Computed values

Formula & System & Theory & Remark & Result \\
\hline
Si(100)-(2×1) passivated with one Cl per dimer atom (two per dimer) & etch step (*Ge)2SiCl2 + HCl(g) → (*Ge)SiCl3 + *GeH (HCl breaking the Si-Ge back bond; once the site has reacted with 1 Cl2; Ge in place of two of the site's Si neighbours), 1.18 nm² cell & HSE06-D3(BJ)//r2SCAN+rVV10 with a ωB97M-V cluster correction & not checked against measurements; includes the strain of a crowded layer & adsorption energy before reaction (negative if bound) -0.17 eV; reaction energy relative to the separated reactants -0.09 eV \\
bare α-Al2O3(0001) & ligand transfer O* + BBr3 → O-BBr2* + Br*, which hands Br to a top Al atom (originally bonded to 3 O), 1.37 nm² cell & ωB97M-V//r2SCAN+rVV10 & not checked against measurements & adsorption energy before reaction (negative if bound) -2.43 eV; reaction energy relative to the separated reactants -3.33 eV \\
NH2/NH-terminated β-Si3N4(0001) (6.0 NH2/nm², 6.0 NH/nm²) & etch step (*N)2(*NH)Si(CF3) + HCl(g) → (*N)2(*NH)SiCl + CHF3(g) (HCl replacing CF3), 1.50 nm² cell & RPBE//r2SCAN+rVV10 & not checked against measurements & reactant adsorption energy (negative if bound) 0.00 eV; ΣE(isolated products) − ΣE(isolated reactants) -1.37 eV; ΔE_rxn from isolated reactants to adsorbed products (before desorption) -1.30 eV; energy required to desorb the volatile reaction product -0.08 eV \\
otherwise H-terminated Ge(110) & reaction SiH3Cl(g) → SiH2Cl* + H* (dissociative adsorption) at two bonded surface atoms (bare Ge and bare Ge), 1.36 nm² cell & HSE06-D3(BJ)//r2SCAN+rVV10 & not checked against measurements & adsorption energy before reaction (negative if bound) -0.50 eV; reaction energy from separated reactants to product -1.84 eV \\
m-HfO2(-111), clean surface & etch step *Hf + *OH + HBr(g) → *Hf-Br + H2O(g) (HBr turning OH into H2O; once the site has reacted with 1 HBr), 1.31 nm² cell & rev-vdW-DF2//r2SCAN+rVV10 & not checked against measurements & adsorption energy before reaction (negative if bound) -0.42 eV; energy of reaction from the isolated reactants to the adsorbed products, without desorption -0.72 eV \\
Si0.5Ge0.5(100)(2×1) with one H per dimer atom & etch step (*Si)2(*SiH)GeH + HCl(g) → (*Si)2GeHCl + *SiH2 (HCl breaking the Ge-Si dimer bond), at a site where one Ge atom starts bonded to H at 1.54, Si at 2.40, Si at 2.41, Si at 2.44 Å, 1.22 nm² cell & HSE06-D3(BJ)//r2SCAN+rVV10 & not checked against measurements; one random arrangement of the alloy & adsorption energy before reaction (negative if bound) -0.19 eV; reaction energy relative to the separated reactants -0.64 eV \\
(101) surface of α-cristobalite SiO2 with a single-silanol density of 4.9 nm⁻² & etch step (*O)3GeF + HCl(g) → (*O)2GeClF + *OH (HCl breaking the Ge-O back bond; Ge in place of the reacting Si atom), 1.63 nm² cell & rev-vdW-DF2//r2SCAN+rVV10 & not checked against measurements & reactant adsorption energy (negative if bound) -0.25 eV; product energy relative to the separated reactants 0.04 eV; product energy relative to the separated reactants at the best site found -0.36 eV \\
OH-functionalized amorphous InGaZnO4 (6.9 groups/nm²) & reaction O-H* + BCl3 → O-BCl2* + HCl (first ligand exchange), 1.16 nm² cell & r2SCAN+rVV10 & not checked against measurements; includes a rearrangement of the surface; one patch of a glass that a learned potential made; other bonds change too & reactant adsorption energy (negative if bound) -2.42 eV \\
clean (001) surface of GaAs in the c(4×4)β structure & reaction SiH4(g) → SiH3* + H* (dissociative adsorption) at the two atoms of one dimer (bare As and bare As), the dimer is the middle one of its block, 1.28 nm² cell & r2SCAN+rVV10 & not checked against measurements & adsorption energy before reaction (negative if bound) -0.25 eV \\
otherwise H-terminated 4H-SiC(0001) & reaction H(g) + F* → HF(g) (abstraction by a radical) at a surface Si atom, a neighbouring Si bears H, 0.98 nm² cell & rev-vdW-DF2//r2SCAN+rVV10 & not checked against measurements & adsorption energy before reaction (negative if bound) -0.06 eV; energy change on going from the separated reactants to the separated products 0.44 eV; energy of reaction from isolated reactants to adsorbed products, before any product desorbs 0.32 eV; E_des (product) 0.11 eV \\
H-covered, 2×2-reconstructed In0.5Ga0.5P(001) surface & reaction Zn(CH3)2(g) + H* → ZnCH3* + CH4(g) (exchange with a surface group; the molecule's C atom bonds to the surface group's H atom, and the rest of the molecule stays on the surface) at a surface P atom, one H on each dimer, 1.28 nm² cell & HSE06-D3(BJ)//r2SCAN+rVV10 & not checked against measurements; one random arrangement of the alloy & adsorption energy before reaction (negative if bound) -0.71 eV; energy change on going from the separated reactants to the separated products -1.29 eV; energy of reaction from isolated reactants to adsorbed products, before any product desorbs -1.43 eV; E_des (product) 0.14 eV \\
hydrogen-covered Si0.75Ge0.25 (001) surface with 2×1 periodicity, apart from the reaction site, with in-plane lattice constrained to silicon (ε = −1.0%) & reaction Ge2H6(g) → GeH3* + GeH3* (dissociative adsorption; GeH3 goes to the Ge atom and GeH3 to the Si atom) at the two atoms of one dimer (bare Si and bare Ge), 2.36 nm² cell & rev-vdW-DF2//r2SCAN+rVV10 & not checked against measurements; one random arrangement of the alloy & adsorption energy before reaction (negative if bound) -0.56 eV; energy of the product at the best site found, relative to the separated reactants -2.11 eV \\
hydroxylated β-Ga2O3(010), with 5.8 terminal OH and 5.8 bridging OH per nm² & reaction O-GaMe2* + O3 → O-GaMe(OOOMe)* (oxidant's insertion; following O-H* + GaMe3 → O-GaMe2* + CH4; the grafted Ga is bonded to one O and one OH of the surface), 1.37 nm² cell & RPBE//r2SCAN+rVV10 & not checked against measurements; an electron probably moves on adsorption; the surface has already gained unpaired spins & adsorption energy before reaction (negative if bound) 0.33 eV \\